| Compound | Space group | Case | Method | Remark | Result |
|---|---|---|---|---|---|
| SiO₂(101) in the α-cristobalite phase functionalized with Si-H groups at 4.9 nm⁻² | - | MoOCl4 adsorbed, 1.63 nm² surface unit cell | r2SCAN+rVV10 | not checked against measurements | non-dissociative adsorption energy (negative if bound) -0.51 eV |
| clean Si₀.₅Ge₀.₅(100)-p(2×2) with buckled dimers | - | C atom (bonded to H and 2 C) of intact adsorbed hexafluoroacetylacetone (enol), coverage 0.82 × 10¹⁴ cm⁻² | HSE06 ΔSCF on r2SCAN+rVV10 geometries | its lab check passed, but had no case like this; one random arrangement of the alloy; less sure, as electrons probably drifted into a level that the hole pulls down | C 1s BE (vs. E_vac of the adsorbate-free surface, one-point calibration to experiment) 289.62 eV |
| NH₂NH(ads) → NHNH(ads) + H(ads) on the Ir(111) surface | - | - | optB88-vdW//rev-vdW-DF2 | the same calculation in rev-vdW-DF2 missed its lab check | activation energy from the adsorbed reactant 1.08 eV |
| AlMe2Cl adsorbed on fluorinated monoclinic HfO2(-111), with 18.3 F per nm² | - | coverage 0.76 × 10¹⁴ cm⁻², molecular state | HSE06-D3//r2SCAN+rVV10 | not checked against measurements; counts from the monomer, though the vapour can be largely dimers; the surface is metastable, as it has a lower form; a bond of the surface opens | E_ads (negative for stable adsorption) -1.58 eV |
| underdense amorphous InGaZnO₄ of density 5.24 g/cm³ | - | O atom (bonded to 4 In; 3.77 Å from the defect) at an O vacancy (charge +2; the missing O was bonded to 2 In and 2 Zn; nearest metals In at 2.0 Å, Zn at 2.2 Å, Zn at 2.3 Å, Ga at 3.4 Å and Ga at 3.8 Å) | HSE06 on r2SCAN geometries | such values missed their lab check; a learned potential made the glass; includes a lasting rearrangement of the glass | NQCC C_Q for ¹⁷O 1.61 MHz |
| bare Ru(0001) surface | - | HfCl4 adsorbed on a full inhibitor layer of C6H6 (bound by C6H6 → C6H6*; 2.5 per nm²), less one molecule per cell,, 1.57 nm² surface unit cell | r2SCAN+rVV10 | not checked against measurements; the inhibitors move aside, over an unknown barrier | non-dissociative adsorption energy (negative if bound) -2.80 eV |
| Cu | Fm-3m | self-supporting film (orientation (111), thickness 0.62 nm), 3-atomic-layer slab, ordered F adsorption on the top side at a coverage of 9 × 10¹⁴ atoms/cm², conduction along [1-21] at 300 K | r²SCAN | not checked against measurements | G_ball/W 7.75 G₀/nm; specific ballistic conductance Gb/A 0.970 ×10¹⁵ S/m²; (G_bal/A)/(G_bal/A)_bulk 0.860; σ/σ_bulk (same constant τ) 0.657; ballistic conductance ratio G/G_clean (same crystallographic direction) 0.814 |
| β-Ga2O3 | C2/m | Cr on Ga's site, charge 0, spin 3/2, on the Ga site with 6 O at a mean 2.00 Å, about Cs symmetry, nucleus: Cr with 6 O at 1.96 to 2.04 Å, part of the defect and with the most spin | PBEsol on HSE06 geometries | - | site spin magnetisation (Voronoi-cell integration) 2.775 electrons |
| diamond cubic Si | Fd-3m | interstitial C next to interstitial H, charge -1 | r²SCAN | such values missed their lab check; one k-point can split like atoms by about 0.3 eV; the frozen core may make Si's shifts 10 to 20% too large | Si 2p XPS binding energy shift from the pristine host (initial-state approximation, one atom 2.0 Å away from the defect center) -0.03 eV; initial-state ΔEB(Si 2p), defective minus perfect crystal, for a single atom 2.1 Å from the defect centre (lower signed value of 2 site types there) -0.72 eV; initial-state Si 2p core-level shift (CLS, binding-energy scale) from pristine bulk for one atom in the shell 2.1 Å from the defect center, higher in value of the shell's 2 site classes -0.21 eV; initial-state Si 2p core-level shift (CLS, binding-energy scale) from the perfect lattice for one atom in the shell 2.9 Å from the defect center, ranked 3rd of the shell's 3 site classes by decreasing value -0.59 eV; Si 2p BE shift vs. defect-free bulk in the initial-state approximation (single atom 2.9 Å from the defect centre, 2nd highest in value of 3 environments at this distance) -0.40 eV; initial-state Si 2p BE shift vs. pristine bulk (one atom at 2.9 Å from the defect center, highest-valued of 3 distinct environments there) -0.33 eV |
| MoOBr(ads) → MoO(ads) + Br(ads) on the Mo(110) surface | - | - | r2SCAN+rVV10//rev-vdW-DF2 | this method puts whole depositions too far uphill | ΔE of reaction with adsorbates at infinite separation 0.09 eV |
| bare (100) face of TiN | - | reaction pyrrole → C4H4N* + H* (by C-H scission, with the H going to the surface's N), 1.16 nm² surface unit cell | rev-vdW-DF2//r2SCAN+rVV10 | not checked against measurements; its electronic state is in doubt | reaction energy to the adsorbed products, relative to the separated reactants 0.47 eV |
| the gas-phase dissociation GeFI2 → GeFI + I | - | - | r2SCAN-D4//ωB97X-D3(BJ) | not checked against measurements | bond dissociation energy (BDE) at 0 K 1.06 eV |